DFT results

We ran HSE06+SOC on the In$_{0.625}$Ga$_{0.375}$As$_{0.25}$P$_{0.75}$/In$_{0.6875}$Al$_{0.3125}$As heterojunction on InP(001) and found that its conduction band step from the first layer to the second layer is -0.0116 eV, its valence band step from the second layer to the first layer is -0.125 eV, its calculated E$_{g}$(first layer) is 1.14 eV and its calculated E$_{g}$(second layer) is 1.00 eV.
We ran HSE06+SOC on the Si$_{0.96875}$Ge$_{0.03125}$/Si$_{0.46875}$Ge$_{0.4375}$Sn$_{0.09375}$ heterojunction on Ge(110) and found that its conduction band step from the first layer to the second layer is 0.349 eV, its valence band step from the second layer to the first layer is -0.307 eV, its calculated E$_{g}$(first layer) is 0.809 eV and its calculated E$_{g}$(second layer) is 0.851 eV.
When GaAs0.3125P0.6875/In0.375Al0.4375Ga0.1875As on GaAs(001) is calculated with HSE06+SOC, the conduction band step from the first layer to the second layer is -0.0931 eV, the valence band step from the second layer to the first layer is -0.0809 eV, the calculated E$_{g}$(first layer) is 1.66 eV and the calculated E$_{g}$(second layer) is 1.48 eV.
When the Hg$_{0.6875}$Mg$_{0.3125}$S/CdS heterojunction on CdS(001) is calculated with HSE06+SOC, the conduction band step from the first layer to the second layer is 0.474 eV, the valence band step from the second layer to the first layer is 0.318 eV, the calculated E$_{g}$(first layer) is 1.32 eV and the calculated E$_{g}$(second layer) is 2.11 eV.
When the SrSnO$_{3}$/SrHfO$_{3}$ heterojunction on SrHfO$_{3}$(001) is calculated with a dielectric-dependent hybrid+SOC (remark: this method failed a lab check: barrier for electrons), the conduction band step from the first layer to the second layer is 2.42 eV.
We ran HSE06+SOC on the In$_{0.125}$Al$_{0.125}$Ga$_{0.75}$As$_{0.625}$P$_{0.375}$/In$_{0.1875}$Al$_{0.375}$Ga$_{0.4375}$As heterojunction on Al$_{0.375}$Ga$_{0.625}$As(001) and found that its conduction band step from the first layer to the second layer is -0.0147 eV, its valence band step from the second layer to the first layer is -0.0651 eV, its calculated E$_{g}$(first layer) is 1.68 eV and its calculated E$_{g}$(second layer) is 1.60 eV.
We ran HSE06+SOC on the Al$_{0.5}$Ga$_{0.5}$Sb/In$_{0.6875}$Al$_{0.3125}$As$_{0.8125}$Sb$_{0.1875}$ heterojunction on In$_{0.9375}$Al$_{0.0625}$As(001) and found that its conduction band step from the first layer to the second layer is -0.871 eV, its valence band step from the second layer to the first layer is 0.407 eV, its calculated E$_{g}$(first layer) is 1.17 eV and its calculated E$_{g}$(second layer) is 0.704 eV.
When the In$_{0.25}$Ga$_{0.75}$N/In$_{0.25}$Al$_{0.125}$Ga$_{0.625}$N heterojunction on ZnO(10$\bar{1}$0) is calculated with HSE06+SOC, the conduction band step from the first layer to the second layer is 0.113 eV, the calculated E$_{g}$(first layer) is 2.42 eV and the calculated E$_{g}$(second layer) is 2.53 eV.
When Al0.5Ga0.5N/AlN on AlN(0001) is calculated with HSE06+SOC, the conduction band step from the first layer to the second layer is 0.818 eV, the calculated E$_{g}$(first layer) is 4.37 eV and the calculated E$_{g}$(second layer) is 5.64 eV.
We ran HSE06+SOC on the In$_{0.6875}$Al$_{0.3125}$P/In$_{0.875}$Al$_{0.125}$P heterojunction on InP(110) and found that its conduction band step from the first layer to the second layer is -0.156 eV, its valence band step from the second layer to the first layer is -0.0192 eV, its calculated E$_{g}$(first layer) is 1.71 eV and its calculated E$_{g}$(second layer) is 1.54 eV.
When InAs0.3125P0.6875/In0.6875Al0.3125As on GaSb(110) is calculated with HSE06+SOC, the conduction band step from the first layer to the second layer is 0.0970 eV, the valence band step from the second layer to the first layer is -0.124 eV, the calculated E$_{g}$(first layer) is 0.606 eV and the calculated E$_{g}$(second layer) is 0.580 eV.
We ran HSE06+SOC on the MgS$_{0.4375}$Se$_{0.4375}$Te$_{0.125}$/Hg$_{0.5625}$Zn$_{0.4375}$S$_{0.8125}$Te$_{0.1875}$ heterojunction on InP(001) and found that its conduction band step from the first layer to the second layer is -1.59 eV, its valence band step from the second layer to the first layer is -0.659 eV, its calculated E$_{g}$(first layer) is 3.21 eV and its calculated E$_{g}$(second layer) is 0.953 eV.
We ran HSE06+SOC on the In$_{0.5625}$Al$_{0.4375}$As$_{0.25}$P$_{0.75}$/In$_{0.6875}$Al$_{0.125}$Ga$_{0.1875}$As$_{0.5}$P$_{0.5}$ heterojunction on InP(001) and found that its conduction band step from the first layer to the second layer is -0.465 eV, its valence band step from the second layer to the first layer is -0.206 eV, its calculated E$_{g}$(first layer) is 1.84 eV and its calculated E$_{g}$(second layer) is 1.17 eV.
We ran HSE06+SOC on In0.625Ga0.375As/In0.3125Al0.1875Ga0.5As0.5625P0.4375 on In0.375Al0.625As(001) and found that its conduction band step from the first layer to the second layer is 0.584 eV, its valence band step from the second layer to the first layer is 0.256 eV, its calculated E$_{g}$(first layer) is 0.557 eV and its calculated E$_{g}$(second layer) is 1.40 eV.
When the BaHf$_{0.5}$Ge$_{0.5}$O$_{3}$/Ba$_{0.5}$Pb$_{0.5}$Sn$_{0.5}$Ti$_{0.5}$O$_{3}$ heterojunction on Ba$_{0.5}$Pb$_{0.5}$Sn$_{0.5}$Ti$_{0.5}$O$_{3}$(001) is calculated with a dielectric-dependent hybrid+SOC (remark: this method failed a lab check: barrier for electrons), the conduction band step from the first layer to the second layer is -1.56 eV.
When the In$_{0.1875}$Ga$_{0.8125}$As/In$_{0.1875}$Al$_{0.0625}$Ga$_{0.75}$As heterojunction on In$_{0.1875}$Al$_{0.0625}$Ga$_{0.75}$As(001) is calculated with HSE06+SOC, the conduction band step from the first layer to the second layer is 0.0531 eV, the valence band step from the second layer to the first layer is 0.0296 eV, the calculated E$_{g}$(first layer) is 0.978 eV and the calculated E$_{g}$(second layer) is 1.06 eV.